Formula  Symmetry  System  Theory  Remark  Result
bixbyite diindium trioxide  -  Sn–Zn complex (Sn_In–Zn_In), charge +1, spin 1/2, on the In site with 6 O at a mean 2.19 Å and the In site with 6 O at a mean 2.19 Å, about C1 symmetry, nucleus: Zn with 4 O at 2.01 to 2.15 Å, part of the defect, 2.63 Å from the atom with the most spin  r2SCAN on HSE06 geometries  a lower, rearranged state exists; the isotropic part lacks core polarization  a_iso(⁶⁷Zn) -19.3 MHz; axial hyperfine parameter b(⁶⁷Zn) (where A∥ = a + 2b) 2.15 MHz
pristine molybdenum (110) substrate  -  C atom (bonded to N and 3 C) of intact adsorbed tBuNH2, surface coverage 0.89 nm⁻²  RPBE ΔSCF on r2SCAN+rVV10 geometries  its lab check passed, but had no case like this  C 1s core-level binding energy (CLBE, Fermi-level reference, aligned to one measured peak) 286.64 eV
O interstitial in amorphous In-Ga-O (In:Ga = 1:1)  -  site hosting a peroxo group at defect charge 0, one O having Ga and In neighbors at 2.00 and 2.16 Å respectively, its partner three In at 2.22, 2.34 and 2.53 Å  HSE  a learned potential made the glass; not checked against measurements, and a related check on crystals missed; the RPA puts such levels lower in energy; one site in one model; includes a lasting rearrangement of the glass  (0/-2) charge transition level below the CBM 1.22 eV
gaseous CF3COMe  -  name: 1,1,1-trifluoroacetone  binary-encounter-Bethe (BEB) theory on G0W0 levels//ωB97X-D3(BJ)  not checked against measurements  energy of the electron-impact ionisation cross-section maximum 104 eV
β-ZrF4(-111) surface  -  ligand transfer F* + Al(CH3)3 → CH3* + AlF(CH3)2, which hands CH3 to a top Zr atom (originally bonded to 6 F), cell area 1.80 nm²  transition-state theory on RPBE//r2SCAN+rVV10  r2SCAN+rVV10 missed its lab check on barriers; a higher saddle may lie on the way; a lower path may exist; this method's largest rise lies between other states  log10 of the gas-surface reaction rate per open site in s⁻¹ at 1 Torr and 150 °C, gas phase as the initial state -5.4; log10 of the gas-surface reaction rate per open site in s⁻¹ at 1 Torr and 250 °C, gas phase as the initial state -4.4; log10 of the gas-surface reaction rate per open site in s⁻¹ at 1 Torr and 350 °C, gas phase as the initial state -3.7
gaseous W(O)Et4  -  name: tetraethyloxotungsten  B2GP-PLYP-D3(BJ)//ωB97X-D3(BJ)  not checked against measurements  vertical IP 8.38 eV; AIE (cation rearranges) 7.02 eV; EA_v 0.46 eV; adiabatic electron affinity 1.61 eV; anion vertical detachment energy 1.95 eV
hafnium(IV) oxide  Pca21  Sc–H complex (Sc_Hf–H_i), charge -2, C1 symmetry, local vibrational mode: the 3rd highest of 3  r²SCAN  -  KE(defect H)/KE(mode) 0.90; modal KE fraction (O neighbour, 2.17 Å from defect H) 0.04; modal KE fraction (O neighbour, 2.29 Å from defect H) 0.03
the gas-phase protolysis Nb(CH3)3Cl2 + HCOOH → Nb(HCOO)(CH3)3Cl + HCl  -  -  transition-state theory with Eckart tunneling on ωB97M-V//ωB97X-D3(BJ)  this method missed its lab check on rates  base-10 logarithm of the limiting high-pressure rate constant k_∞ in cm³ molecule⁻¹ s⁻¹ at 100 °C -16.2; base-10 logarithm of the limiting high-pressure rate constant k_∞ in cm³ molecule⁻¹ s⁻¹ at 200 °C -15.9; base-10 logarithm of the limiting high-pressure rate constant k_∞ in cm³ molecule⁻¹ s⁻¹ at 300 °C -15.6; base-10 logarithm of the limiting high-pressure rate constant k_∞ in cm³ molecule⁻¹ s⁻¹ at 400 °C -15.5
amorphous Al2O3 on amorphous InGaZn4O7  -  Ga atom (bonded to 4 O at 1.81 to 1.96 Å; 2.9 Å from the defect's centre; 0.1 Å into the amorphous InGaZn4O7 from the interface) at an O vacancy with added F (charge +1; 0.3 Å into the amorphous Al2O3 from the interface) in a stack  r2SCAN ΔSCF on HSE06 geometries  atoms' shifts narrowly missed their lab check; one small model of the interface  Ga 2p binding energy shift with respect to the same atom without the defect 0.46 eV
OH adsorbed on AlN(10-10), with one OH on each top Al and one H on each top N  -  coverage 1.08 per nm², reacted: OH2 (with H from the surface, unbound)  r2SCAN+rVV10  not checked against measurements; the surface is metastable, as it has a lower form; other products may be lower  adsorption energy of the reacted state relative to the gas-phase molecule (negative if exothermic) -1.06 eV
a shorted capacitor of polar (Pca21) Hf0.5Zr0.5O2 (001) between O-ended RuO2(100) electrodes  -  8 cation planes thick, ordered alloy, rutile RuO2 strained to fit the film, abrupt single-domain model, polarization counted from cubic fluorite, with 1/2 O removed and 1/2 N added for each outermost cation at its top interface, polarized away from the top interface, at the interface that the polarization points away from  r2SCAN+rVV10  not checked against measurements; an electrode reconstructed  2D density of Hf(film)···O(electrode) close contacts 6.3 per nm²; d_min(Hf_film–O_electrode) 2.03 Å; average Hf(film)–O(electrode) bond length 2.22 Å; 2D density of Zr(film)···O(electrode) close contacts 5.0 per nm²; d_min(Zr_film–O_electrode) 2.04 Å; average Zr(film)–O(electrode) bond length 2.16 Å
amorphous gallium zinc oxide with an atomic Ga:Zn ratio of 1:1  -  O atom (neighbours Ga at 1.81 Å (which has 4 O), Zn at 1.89 Å (4 O), Ga at 1.90 Å (3 O); 2.96 Å from the defect) at an O vacancy (charge 0; the missing O was bonded to 1 Ga and 2 Zn; nearest metals Ga at 1.5 Å, Zn at 1.8 Å, Zn at 2.1 Å, Ga at 2.8 Å and Ga at 3.3 Å)  r2SCAN with half a core hole  such values missed their lab check; a learned potential made the glass  ΔE_onset (O K-edge XAS, relative to the same atom without the defect) -0.98 eV; defect-induced shift of the same atom's O K-edge absorption centroid -0.13 eV
the reaction Al(CH3CH(CH2)CH3)3* + RuCl4* → Al(CH3CH(CH2)CH3)3Cl* + RuCl3* on Al-terminated RuAl(100)  -  -  optB88-vdW//rev-vdW-DF2  the same calculation in rev-vdW-DF2 missed its lab check; a lower minimum lies just before the saddle; further bonds break past the saddle  E_a relative to separately adsorbed reactants 0.35 eV
amorphous gallium zinc oxide with an atomic Ga:Zn ratio of 2:1  -  13 O atoms (those within 4 Å of the defect) at an O vacancy (charge 0; the missing O was bonded to 2 Ga and 1 Zn; nearest metals Ga at 1.5 Å, Ga at 1.6 Å, Zn at 2.4 Å, Zn at 3.1 Å and Ga at 3.2 Å)  r²SCAN  not checked against measurements; a learned potential made the glass  mean initial-state ΔE_B(O 1s) relative to the same atoms with no defect -0.01 eV
the reaction C2H2* → 2 CH* on Sc/Si-terminated ScSi(010) (axes c < a < b)  -  -  harmonic transition-state theory on r2SCAN+rVV10//rev-vdW-DF2  the same calculation in rev-vdW-DF2 missed its lab check on barriers  base-10 logarithm of the forward reaction rate constant in s⁻¹ at 200 °C 0.2; base-10 logarithm of the forward reaction rate constant in s⁻¹ at 300 °C 2.6; base-10 logarithm of the forward reaction rate constant in s⁻¹ at 400 °C 4.3; base-10 logarithm of the per-site reverse rate constant in s⁻¹ at 300 °C and unit coverages 2.2; base-10 logarithm of the reactive sticking coefficient at 300 °C 0.0
hydroxylated rutile SnO2(110), with 4.7 terminal OH and 4.7 bridging OH per nm²  -  ordered monolayer of the silanetriol C12H28O3Si (O-H* + R-Si(OH)3 → O-Si(OH)2R* + H2O, R = dodecyl), 3.11 molecules per nm², 2 per cell  rev-vdW-DF2  not checked against measurements; sensitive to the slab's thickness; the silanes aren't cross-linked  ΔE_rxn per molecule (vs uncoated surface + gas, negative if favourable) -1.40 eV; areal reaction energy ΔE/A (uncoated surface and gas as reference, ΔE < 0 favorable) -4.4 eV/nm²
interstitially incorporated W in amorphous GeSe  -  charge state +1, E_F at midgap, averaged over the lowest-energy site of each cell  r2SCAN+rVV10 on r2SCAN geometries  not checked against measurements; a learned potential made the glass  solution energy with respect to elemental bulk W 1.14 eV; formation energy with μ_W set to the energy of an isolated W atom -7.22 eV
β-Si3N4(0001) with 6.0 OH and 6.0 NH per nm²  -  etch step (*N)SiF3 + HF(g) + H2O(g) → *NH + H2O(g) + SiF4(g) (HF breaking the last Si-N back bond, with H2O as the proton's relay; once the site has reacted with 2 HF), 1.50 nm² cell  rev-vdW-DF2//r2SCAN+rVV10  r2SCAN+rVV10 missed its lab check on barriers; the reference surface relaxed to a lower form; the surface is metastable, as it has a lower form  E_TS (relative to separated reactants) 0.06 eV; activation energy of the reverse reaction starting from the adsorbed products 1.61 eV
bare bixbyite Sc2O3(111)  -  reaction Sc(CH3COO)3* + 3 H* (on O) → Sc vacancy holding 3 H + Sc(CH3COO)3(g) at a top Sc atom (originally bonded to 5 O), 1.67 nm² cell  rev-vdW-DF2//r2SCAN+rVV10  not checked against measurements; a state may be metastable  energy required for desorption of the etch product 4.99 eV
zinc interstitial near the heterointerface of an amorphous Al2O3 film on amorphous InGa3Zn2O8  -  4.7 Å into the amorphous InGa3Zn2O8 from interface 2, bonded to 5 O at charge +2, Fermi level at the VBM of amorphous InGa3Zn2O8, against hcp Zn  r²SCAN  one site in one model; includes a wider rearrangement of the stack; the defect moves or rebonds away from this site; not converged with the cell's size; not checked against measurements  defect formation energy in charge state +2 -3.94 eV
clean α-Al2O3(1-102) surface  -  C atom (bonded to O and 2 C; one of 2 alike) of intact adsorbed acetylacetone (enol), surface coverage 0.82 nm⁻²  r2SCAN ΔSCF on r2SCAN+rVV10 geometries  at best metastable, as a reacted form is lower; less sure, as electrons probably drifted into a level that the hole pulls down  C 1s binding energy (referenced to the vacuum level of the adsorbate-free surface, calibrated to one measured line) 293.22 eV
amorphous In-Zn oxide (In:Zn = 2:1)  -  O atom (bonded to 2 In and 1 Zn; 2.72 Å from the defect) at interstitial H (charge -1; as H on metal; nearest metals In at 1.8 Å, In at 2.0 Å, Zn at 2.9 Å, Zn at 3.1 Å and In at 3.4 Å)  LAK on r2SCAN geometries  such values missed their lab check; a learned potential made the glass; usually not the lowest form at this charge  ¹⁷O NMR quadrupolar coupling parameter C_Q 5.81 MHz
monoclinic ZrO2  P21/c  Nb on Zr's site next to Sc on Zr's site, charge +1, spin 1/2, about C1 symmetry, nucleus: Nb with 7 O at 1.87 to 2.32 Å, part of the defect, 4.27 Å from the atom with the most spin  HSE  a lower, rearranged state exists  site spin magnetisation (Voronoi-cell integration) 0.000 electrons
pristine (111) facet of Ag  -  ordered monolayer of the thiol C11H25NS (R-SH → RS* + ½ H2, R = 11-aminoundecyl), surface density 3.97 molecules per nm², 2 in each cell  rev-vdW-DF2  without the metal adatoms that real thiolates bind  number of gauche defects in the tails 0 per cell; average number of molecule–surface bonds 2.5 per molecule; average S–Ag bond length (molecule–surface) 2.59 Å